First-principles data

CHGNet 0.3.0 (machine-learned potential) run on Pd2In3 (P-3m1, #164), biaxially strained by +1.2% in the (0001) plane finished: energy relative to the unstrained structure = 0.927 meV atom⁻¹, mean in-plane normal stress in the tension-positive convention = 0.702 GPa
DFT-LDA run on Ba2MgS2Br2 (I4/mmm, #139), biaxially strained by +3.6% in the (001) plane finished: energy relative to the unstrained structure = 18.84 meV atom⁻¹, mean in-plane normal stress in the tension-positive convention = 2.923 GPa
PET-OMAD-S+D3(BJ) (machine-learned potential) run on CaZrSeO6 (P312, #149), biaxially strained by +1.6% in the (11-20) plane finished: energy relative to the unstrained structure = 2.984 meV atom⁻¹, mean in-plane normal stress in the tension-positive convention = 2.337 GPa
MACE-MPA-0 (machine-learned potential) run on Sn3Ge2Si7 (P3m1, #156), biaxially strained by -1% in the (11-20) plane finished: energy relative to the unstrained structure = 1.964 meV atom⁻¹, mean in-plane normal stress in the tension-positive convention = -1.290 GPa
GGA-PBEsol run on lead sulfide (Amm2, #38), (001) biaxial strain, ε∥ = +1.5%, ε⊥ = 0 finished: energy relative to the unstrained structure = 1.473 meV atom⁻¹, mean in-plane normal stress in the tension-positive convention = 0.594 GPa
PET-OMat-S (machine-learned potential) run on D03 triiron aluminide, +1.5% uniaxial strain parallel to [110] finished: energy relative to the unstrained structure = 0.735 meV atom⁻¹, tension-positive uniaxial stress = 1.399 GPa
PET-OMat-S (machine-learned potential) run on Ba2CoAuN (P4/mmm, #123), biaxially strained by +1% in the (001) plane finished: energy relative to the unstrained structure = 1.912 meV atom⁻¹, mean in-plane normal stress in the tension-positive convention = 1.237 GPa
WC run on zinc selenide, +2.4% [110]/[001] shear strain finished: energy relative to the unstrained structure = 1.274 meV atom⁻¹, τ_shear = 0.790 GPa
GGA-PBEsol run on Cu2GaFeO4 (P-6m2), +0.75% shear strain between [1-100] and [0001] (remark: doubtful) finished: energy relative to the unstrained structure = 0.061 meV atom⁻¹, τ_shear = 0.253 GPa
PET-MAD-S 1.6 (machine-learned potential) run on alpha-quartz GeO2 (P3121), -0.75% uniaxial strain along [1-100] finished: energy relative to the unstrained structure = 0.102 meV atom⁻¹, tension-positive uniaxial stress = -0.343 GPa
GGA-PBEsol run on ruthenium, biaxially strained by -1.6% in the (0001) plane (remark: doubtful) finished: energy relative to the unstrained structure = 15.90 meV atom⁻¹
PET-OMat-S (machine-learned potential) run on Ta2Se3 (P21/m, #11), biaxially strained by -1.5% in the (001) plane finished: energy relative to the unstrained structure = 3.172 meV atom⁻¹, mean in-plane normal stress in the tension-positive convention = -1.732 GPa
GGA-PBEsol run on A15 Mo3Al (Pm-3n, #223), biaxially strained by +1.5% in the (111) plane finished: energy relative to the unstrained structure = 8.054 meV atom⁻¹, mean in-plane normal stress in the tension-positive convention = 5.816 GPa
GGA-PBEsol run on RhCo3Al4 (P4/mmm, #123), +2.25% uniaxial strain parallel to [001] finished: energy relative to the unstrained structure = 4.097 meV atom⁻¹, tension-positive uniaxial stress = 4.494 GPa
DFT-LDA run on SrCd2As2 (P-3m1), +1.6% uniaxial strain along [0001] finished: energy relative to the unstrained structure = 1.558 meV atom⁻¹, tension-positive uniaxial stress = 1.276 GPa
PET-OMat-S (machine-learned potential) run on ZrAl3-type Pd3In (I4/mmm, #139), ε = +1.5% along [001], all other strain components zero finished: energy relative to the unstrained structure = 1.889 meV atom⁻¹, tension-positive uniaxial stress = 2.453 GPa
PET-MAD-S 1.6+D3(BJ) (machine-learned potential) run on Hg2Zn5S7 (I-4m2, #119), biaxially strained by -2% in the (001) plane finished: energy relative to the unstrained structure = 3.944 meV atom⁻¹, mean in-plane normal stress in the tension-positive convention = -1.541 GPa
MACE-MPA-0 (machine-learned potential) run on ZnTe (F-43m), +2.25% shear strain between [110] and [001] finished: energy relative to the unstrained structure = 1.357 meV atom⁻¹, τ_shear = 0.646 GPa
MACE-MPA-0 (machine-learned potential) run on dichromium boride (I4/mcm, #140), biaxially strained by -1% in the (001) plane finished: energy relative to the unstrained structure = 3.516 meV atom⁻¹, mean in-plane normal stress in the tension-positive convention = -6.019 GPa
PET-OMat-S (machine-learned potential) run on Sc5SiSeS3 (Cm, #8), (010) biaxial strain, ε∥ = -3.6%, ε⊥ = 0 finished: energy relative to the unstrained structure = 40.52 meV atom⁻¹, mean in-plane normal stress in the tension-positive convention = -10.58 GPa
rev-vdW-DF2 run on CdSnO2 (Pmn21, #31), +0.75% uniaxial strain parallel to [010] finished: energy relative to the unstrained structure = 0.023 meV atom⁻¹, tension-positive uniaxial stress = 0.276 GPa
PET-OMat-S (machine-learned potential) run on RuCo2Ni (Cm, #8), biaxially strained by +3% in the (010) plane finished: energy relative to the unstrained structure = 22.04 meV atom⁻¹, mean in-plane normal stress in the tension-positive convention = 9.881 GPa
PET-OMat-S (machine-learned potential) run on nickeline (NiAs) (P63/mmc), +3% biaxial strain in the (10-10) plane, other dimensions held finished: energy relative to the unstrained structure = 20.61 meV atom⁻¹, mean in-plane normal stress in the tension-positive convention = 7.174 GPa
r2SCAN meta-GGA run on MnCu4Hg5 (P4/mmm, #123), biaxially strained by -2.4% in the (001) plane (remark: doubtful) finished: energy relative to the unstrained structure = 7.305 meV atom⁻¹
PET-OMat-S (machine-learned potential) run on Co3GeSi (Cmcm, #63), biaxially strained by -0.8% in the (001) plane finished: energy relative to the unstrained structure = 1.403 meV atom⁻¹, mean in-plane normal stress in the tension-positive convention = -2.381 GPa
CHGNet 0.3.0 (machine-learned potential) run on KLaZrSnO6 (I-4, #82), (110) biaxial strain, ε∥ = +2%, ε⊥ = 0 finished: energy relative to the unstrained structure = 11.94 meV atom⁻¹, mean in-plane normal stress in the tension-positive convention = 6.523 GPa
GGA-PBEsol run on bismuth-IV, -2% uniaxial strain parallel to [010] (remark: doubtful) finished: energy relative to the unstrained structure = 1.786 meV atom⁻¹
PET-OMAD-S (machine-learned potential) run on Ir3Si (I4/mcm, #140), (001) biaxial strain, ε∥ = +4.5%, ε⊥ = 0 finished: energy relative to the unstrained structure = 101.3 meV atom⁻¹, mean in-plane normal stress in the tension-positive convention = 23.69 GPa
GGA-PBEsol run on strontium peroxide (I4/mmm, #139), ε = +2% along [100], all other strain components zero finished: energy relative to the unstrained structure = 2.896 meV atom⁻¹, tension-positive uniaxial stress = 3.351 GPa
MACE-MPA-0 (machine-learned potential) run on Sr3Ge2O7 (I4/mmm), +1.5% uniaxial strain along [110] finished: energy relative to the unstrained structure = 2.028 meV atom⁻¹, tension-positive uniaxial stress = 3.394 GPa
r2SCAN meta-GGA run on CdHfF6 (P4/mmm, #123), biaxially strained by -0.75% in the (001) plane finished: energy relative to the unstrained structure = 2.102 meV atom⁻¹, mean in-plane normal stress in the tension-positive convention = -1.824 GPa
PET-OMat-S (machine-learned potential) run on BaSi7P10 (P1, #1), biaxially strained by +1.6% in the (001) plane finished: energy relative to the unstrained structure = 4.024 meV atom⁻¹, mean in-plane normal stress in the tension-positive convention = 1.886 GPa